Simulation summary

At the r²SCAN+SOC level, holes in Ag$_{2}$In$_{2}$TeSe$_{3}$ (space group C2, monoclinic) (remark: The undoped crystal's own electrons and holes change the coefficient by 10 μV/K or more up to 10¹⁸ per cm³ at 600 K and up to 10¹⁹ at 900 K, and the second set's often at heavier doping and lower temperature too. Those values, of which some even have their sign reversed, hang on the gap, and on giving electrons and holes the same relaxation time. r2SCAN usually makes a gap too narrow. HSE06 gives these bands a gap of 0.85 eV) shows an absolute Seebeck coefficient S(T = 600 K) at doping level N = 1e+18 cm⁻³ of 260 μV/K, an absolute Seebeck coefficient S(T = 600 K) at doping level N = 1e+19 cm⁻³ of 384 μV/K, an absolute Seebeck coefficient S(T = 600 K) at doping level N = 1e+20 cm⁻³ of 216 μV/K and an absolute Seebeck coefficient S(T = 600 K) at doping level N = 1e+21 cm⁻³ of 94 μV/K. According to r²SCAN+SOC, negative charge carriers (e⁻) in TlTmS$_{2}$ (space group R$\bar{3}$m, rhombohedral) has an absolute Seebeck coefficient S(T = 600 K) at doping level N = 1e+18 cm⁻³ of -676 μV/K, an absolute Seebeck coefficient S(T = 600 K) at doping level N = 1e+19 cm⁻³ of -478 μV/K, an absolute Seebeck coefficient S(T = 600 K) at doping level N = 1e+20 cm⁻³ of -283 μV/K and an absolute Seebeck coefficient S(T = 600 K) at doping level N = 1e+21 cm⁻³ of -109 μV/K. At the HSE06+SOC level, electrons in Ca5Al6O14 (space group Cmc21) shows an absolute Seebeck coefficient S(T = 600 K) at doping level N = 1e+18 cm⁻³ of -477 μV/K, an absolute Seebeck coefficient S(T = 600 K) at doping level N = 1e+19 cm⁻³ of -282 μV/K and an absolute Seebeck coefficient S(T = 600 K) at doping level N = 1e+20 cm⁻³ of -113 μV/K. According to HSE06+SOC, holes in Sr2Ta2O7 (space group Fd-3m) has an absolute Seebeck coefficient S(T = 600 K) at doping level N = 1e+18 cm⁻³ of 756 μV/K, an absolute Seebeck coefficient S(T = 600 K) at doping level N = 1e+19 cm⁻³ of 558 μV/K, an absolute Seebeck coefficient S(T = 600 K) at doping level N = 1e+20 cm⁻³ of 360 μV/K and an absolute Seebeck coefficient S(T = 600 K) at doping level N = 1e+21 cm⁻³ of 172 μV/K. At the HSE06+SOC level, holes in BaMoON2 (space group C2221) shows an absolute Seebeck coefficient S(T = 600 K) at doping level N = 1e+18 cm⁻³ of 760 μV/K, an absolute Seebeck coefficient S(T = 600 K) at doping level N = 1e+19 cm⁻³ of 562 μV/K, an absolute Seebeck coefficient S(T = 600 K) at doping level N = 1e+20 cm⁻³ of 368 μV/K and an absolute Seebeck coefficient S(T = 600 K) at doping level N = 1e+21 cm⁻³ of 189 μV/K. According to HSE06+SOC, negative charge carriers (e⁻) in Ba$_{2}$Mg$_{3}$H$_{10}$ (space group C2/m, monoclinic) has an absolute Seebeck coefficient S(T = 600 K) at doping level N = 1e+18 cm⁻³ of -562 μV/K, an absolute Seebeck coefficient S(T = 600 K) at doping level N = 1e+19 cm⁻³ of -366 μV/K, an absolute Seebeck coefficient S(T = 600 K) at doping level N = 1e+20 cm⁻³ of -184 μV/K and an absolute Seebeck coefficient S(T = 600 K) at doping level N = 1e+21 cm⁻³ of -55 μV/K. At the r²SCAN+SOC level, holes in CaMgZnF$_{6}$ (space group P$\bar{3}$1c, trigonal) (remark: The holes are so heavy that they may hop rather than move in bands, which the calculation assumes) shows an absolute Seebeck coefficient S(T = 600 K) at doping level N = 1e+18 cm⁻³ of 884 μV/K, an absolute Seebeck coefficient S(T = 600 K) at doping level N = 1e+19 cm⁻³ of 686 μV/K, an absolute Seebeck coefficient S(T = 600 K) at doping level N = 1e+20 cm⁻³ of 487 μV/K and an absolute Seebeck coefficient S(T = 600 K) at doping level N = 1e+21 cm⁻³ of 288 μV/K. At the HSE06+SOC level, holes in AgHg2AlSe4 (space group I-42m) shows an absolute Seebeck coefficient S(T = 600 K) at doping level N = 1e+18 cm⁻³ of 684 μV/K, an absolute Seebeck coefficient S(T = 600 K) at doping level N = 1e+19 cm⁻³ of 486 μV/K, an absolute Seebeck coefficient S(T = 600 K) at doping level N = 1e+20 cm⁻³ of 294 μV/K and an absolute Seebeck coefficient S(T = 600 K) at doping level N = 1e+21 cm⁻³ of 134 μV/K. According to r²SCAN+SOC, holes in β-K$_{2}$Hg$_{3}$Ge$_{2}$S$_{8}$ has an absolute Seebeck coefficient S(T = 600 K) at doping level N = 1e+18 cm⁻³ of 567 μV/K, an absolute Seebeck coefficient S(T = 600 K) at doping level N = 1e+19 cm⁻³ of 370 μV/K, an absolute Seebeck coefficient S(T = 600 K) at doping level N = 1e+20 cm⁻³ of 185 μV/K and an absolute Seebeck coefficient S(T = 600 K) at doping level N = 1e+21 cm⁻³ of 65 μV/K. According to HSE06+SOC, electrons in BaCa2Te3 (space group P-3m1) has an absolute Seebeck coefficient S(T = 600 K) at doping level N = 1e+18 cm⁻³ of -572 μV/K, an absolute Seebeck coefficient S(T = 600 K) at doping level N = 1e+19 cm⁻³ of -375 μV/K, an absolute Seebeck coefficient S(T = 600 K) at doping level N = 1e+20 cm⁻³ of -188 μV/K and an absolute Seebeck coefficient S(T = 600 K) at doping level N = 1e+21 cm⁻³ of -53 μV/K. According to r²SCAN+SOC, holes in pyrochlore Pt$_{2}$In$_{2}$O$_{7}$ has an absolute Seebeck coefficient S(T = 600 K) at doping level N = 1e+18 cm⁻³ of 723 μV/K, an absolute Seebeck coefficient S(T = 600 K) at doping level N = 1e+19 cm⁻³ of 525 μV/K, an absolute Seebeck coefficient S(T = 600 K) at doping level N = 1e+20 cm⁻³ of 330 μV/K and an absolute Seebeck coefficient S(T = 600 K) at doping level N = 1e+21 cm⁻³ of 160 μV/K. According to r²SCAN+SOC, holes in (H$_{3}$O)LiSO$_{4}$ (space group Pna2$_{1}$, orthorhombic) (remark: The holes are so heavy that they may hop rather than move in bands, which the calculation assumes) has an absolute Seebeck coefficient S(T = 600 K) at doping level N = 1e+18 cm⁻³ of 826 μV/K, an absolute Seebeck coefficient S(T = 600 K) at doping level N = 1e+19 cm⁻³ of 627 μV/K, an absolute Seebeck coefficient S(T = 600 K) at doping level N = 1e+20 cm⁻³ of 429 μV/K and an absolute Seebeck coefficient S(T = 600 K) at doping level N = 1e+21 cm⁻³ of 230 μV/K. According to HSE06+SOC, holes in LiNO3·3H2O (space group No. 63) (remark: The holes are so heavy that they may hop rather than move in bands, which the calculation assumes) has an absolute Seebeck coefficient S(T = 600 K) at doping level N = 1e+18 cm⁻³ of 813 μV/K, an absolute Seebeck coefficient S(T = 600 K) at doping level N = 1e+19 cm⁻³ of 615 μV/K, an absolute Seebeck coefficient S(T = 600 K) at doping level N = 1e+20 cm⁻³ of 416 μV/K and an absolute Seebeck coefficient S(T = 600 K) at doping level N = 1e+21 cm⁻³ of 215 μV/K. At the r²SCAN+SOC level, negative charge carriers (e⁻) in C$_{3}$H$_{12}$NNaO$_{8}$P$_{2}$ (space group P$\bar{1}$, triclinic) shows an absolute Seebeck coefficient S(T = 600 K) at doping level N = 1e+18 cm⁻³ of -621 μV/K, an absolute Seebeck coefficient S(T = 600 K) at doping level N = 1e+19 cm⁻³ of -423 μV/K, an absolute Seebeck coefficient S(T = 600 K) at doping level N = 1e+20 cm⁻³ of -228 μV/K and an absolute Seebeck coefficient S(T = 600 K) at doping level N = 1e+21 cm⁻³ of -50 μV/K. According to HSE06+SOC, holes in Sr$_{3}$MgSb$_{2}$O$_{9}$ (space group P$\bar{3}$m1, trigonal) has an absolute Seebeck coefficient S(T = 600 K) at doping level N = 1e+18 cm⁻³ of 788 μV/K, an absolute Seebeck coefficient S(T = 600 K) at doping level N = 1e+19 cm⁻³ of 590 μV/K, an absolute Seebeck coefficient S(T = 600 K) at doping level N = 1e+20 cm⁻³ of 392 μV/K and an absolute Seebeck coefficient S(T = 600 K) at doping level N = 1e+21 cm⁻³ of 199 μV/K. At the HSE06+SOC level, electrons in Ag3Rh(PO4)2 (space group C2/m) shows an absolute Seebeck coefficient S(T = 600 K) at doping level N = 1e+18 cm⁻³ of -541 μV/K, an absolute Seebeck coefficient S(T = 600 K) at doping level N = 1e+19 cm⁻³ of -347 μV/K, an absolute Seebeck coefficient S(T = 600 K) at doping level N = 1e+20 cm⁻³ of -186 μV/K and an absolute Seebeck coefficient S(T = 600 K) at doping level N = 1e+21 cm⁻³ of -110 μV/K. According to r²SCAN+SOC, negative charge carriers (e⁻) in Sb$_{2}$OSe$_{2}$ (space group C2/m, monoclinic) (remark: The undoped crystal's own electrons and holes change the coefficient by 10 μV/K or more up to 10¹⁸ per cm³ at 900 K, and the second set's often at heavier doping and lower temperature too. Those values hang on the gap, and on giving electrons and holes the same relaxation time. r2SCAN usually makes a gap too narrow. HSE06 gives these bands a gap of 1.35 eV) has an absolute Seebeck coefficient S(T = 600 K) at doping level N = 1e+18 cm⁻³ of -608 μV/K, an absolute Seebeck coefficient S(T = 600 K) at doping level N = 1e+19 cm⁻³ of -410 μV/K, an absolute Seebeck coefficient S(T = 600 K) at doping level N = 1e+20 cm⁻³ of -214 μV/K and an absolute Seebeck coefficient S(T = 600 K) at doping level N = 1e+21 cm⁻³ of -32 μV/K. At the r²SCAN+SOC level, holes in DyNiBi (space group F$\bar{4}$3m, cubic) (remark: The undoped crystal's own electrons and holes change the coefficient by 10 μV/K or more up to 10¹⁸ per cm³ at 300 K, up to 10¹⁹ at 600 K and up to 10²⁰ at 900 K, and the second set's often at heavier doping and lower temperature too. Those values, of which some even have their sign reversed, hang on the gap, and on giving electrons and holes the same relaxation time. In the DFT code and without spin-orbit coupling, HSE06 gives these bands a gap of 0.31 eV) shows an absolute Seebeck coefficient S(T = 600 K) at doping level N = 1e+18 cm⁻³ of 22 μV/K, an absolute Seebeck coefficient S(T = 600 K) at doping level N = 1e+19 cm⁻³ of 150 μV/K, an absolute Seebeck coefficient S(T = 600 K) at doping level N = 1e+20 cm⁻³ of 162 μV/K and an absolute Seebeck coefficient S(T = 600 K) at doping level N = 1e+21 cm⁻³ of 55 μV/K. According to HSE06+SOC, electrons in Sr5Nb4O15 (space group P-3m1) has an absolute Seebeck coefficient S(T = 600 K) at doping level N = 1e+18 cm⁻³ of -713 μV/K, an absolute Seebeck coefficient S(T = 600 K) at doping level N = 1e+19 cm⁻³ of -516 μV/K, an absolute Seebeck coefficient S(T = 600 K) at doping level N = 1e+20 cm⁻³ of -328 μV/K and an absolute Seebeck coefficient S(T = 600 K) at doping level N = 1e+21 cm⁻³ of -167 μV/K. At the r²SCAN+SOC level, negative charge carriers (e⁻) in TeSe$_{3}$O$_{9}$ (space group Cc, monoclinic) shows an absolute Seebeck coefficient S(T = 600 K) at doping level N = 1e+18 cm⁻³ of -694 μV/K, an absolute Seebeck coefficient S(T = 600 K) at doping level N = 1e+19 cm⁻³ of -496 μV/K, an absolute Seebeck coefficient S(T = 600 K) at doping level N = 1e+20 cm⁻³ of -298 μV/K and an absolute Seebeck coefficient S(T = 600 K) at doping level N = 1e+21 cm⁻³ of -104 μV/K. At the r²SCAN+SOC level, holes in barium magnesium fluoride (BaMgF$_{4}$) (space group Cmc2$_{1}$, orthorhombic) (remark: The holes are so heavy that they may hop rather than move in bands, which the calculation assumes) shows an absolute Seebeck coefficient S(T = 600 K) at doping level N = 1e+18 cm⁻³ of 908 μV/K, an absolute Seebeck coefficient S(T = 600 K) at doping level N = 1e+19 cm⁻³ of 710 μV/K, an absolute Seebeck coefficient S(T = 600 K) at doping level N = 1e+20 cm⁻³ of 511 μV/K and an absolute Seebeck coefficient S(T = 600 K) at doping level N = 1e+21 cm⁻³ of 312 μV/K. At the HSE06+SOC level, holes in TiSnO3 (space group P21/m) shows an absolute Seebeck coefficient S(T = 600 K) at doping level N = 1e+18 cm⁻³ of 659 μV/K, an absolute Seebeck coefficient S(T = 600 K) at doping level N = 1e+19 cm⁻³ of 461 μV/K, an absolute Seebeck coefficient S(T = 600 K) at doping level N = 1e+20 cm⁻³ of 266 μV/K and an absolute Seebeck coefficient S(T = 600 K) at doping level N = 1e+21 cm⁻³ of 99 μV/K. At the HSE06+SOC level, negative charge carriers (e⁻) in silver nitrite (AgNO$_{2}$) (space group Imm2, orthorhombic) shows an absolute Seebeck coefficient S(T = 600 K) at doping level N = 1e+18 cm⁻³ of -735 μV/K, an absolute Seebeck coefficient S(T = 600 K) at doping level N = 1e+19 cm⁻³ of -536 μV/K, an absolute Seebeck coefficient S(T = 600 K) at doping level N = 1e+20 cm⁻³ of -340 μV/K and an absolute Seebeck coefficient S(T = 600 K) at doping level N = 1e+21 cm⁻³ of -152 μV/K. At the r²SCAN+SOC level, negative charge carriers (e⁻) in KAlTe$_{2}$ (space group I4/mcm, tetragonal) shows an absolute Seebeck coefficient S(T = 600 K) at doping level N = 1e+18 cm⁻³ of -459 μV/K, an absolute Seebeck coefficient S(T = 600 K) at doping level N = 1e+19 cm⁻³ of -267 μV/K, an absolute Seebeck coefficient S(T = 600 K) at doping level N = 1e+20 cm⁻³ of -119 μV/K and an absolute Seebeck coefficient S(T = 600 K) at doping level N = 1e+21 cm⁻³ of -66 μV/K.